{"formula": "Fe₃Co₅", "sg": "Pmm2", "case": "uniaxial [001] strain of +1.5%, laterally clamped", "xc": "EAM (force field)", "E_strain [meV atom⁻¹]": 2.542, "σ (uniaxial, tension positive) [GPa]": 4.730}
{"formula": "In5PAs4", "sg": "R3m", "case": "+1.12% shear strain between [11-20] and [1-100]", "xc": "GFN1-xTB (tight binding)", "E_strain [meV atom⁻¹]": 0.183, "stress in shear [GPa]": 0.190}
{"formula": "BaFeO₃", "sg": "P6₃/mmc", "case": "+2.25% [11̄00]/[112̄0] shear strain", "xc": "SevenNet-0 (machine-learned potential)", "E_strain [meV atom⁻¹]": 0.756, "stress in shear [GPa]": 0.746}
{"formula": "Ta₅Ti₂Ru₇", "sg": "P4/mmm", "case": "(001) in-plane biaxial strain of +1.5%", "xc": "PET-OMat-S (machine-learned potential)", "E_strain [meV atom⁻¹]": 5.433, "⟨σ∥⟩ (tension positive) [GPa]": 3.416}
{"formula": "FePt₂Ni₅", "sg": "P4/mmm", "case": "(001) in-plane biaxial strain of -1.5%", "xc": "PET-OMat-S (machine-learned potential)", "E_strain [meV atom⁻¹]": 4.113, "⟨σ∥⟩ (tension positive) [GPa]": -3.576}
{"formula": "RuNiGeSi", "sg": "Pm", "case": "(001) in-plane biaxial strain of -3%", "xc": "MACE-MPA-0 (machine-learned potential)", "E_strain [meV atom⁻¹]": 21.12, "⟨σ∥⟩ (tension positive) [GPa]": -8.517}
{"formula": "ordered Hg₀.₅Zn₀.₅Se", "sg": "R3m", "case": "(0001) in-plane biaxial strain of +1%", "xc": "PET-OMat-S (machine-learned potential)", "E_strain [meV atom⁻¹]": 1.475, "⟨σ∥⟩ (tension positive) [GPa]": 0.863}
{"formula": "cubic lanthanum aluminium oxide", "case": "(001) in-plane biaxial strain of +1%", "xc": "PBE", "E_strain [meV atom⁻¹]": 2.291, "⟨σ∥⟩ (tension positive) [GPa]": 3.446}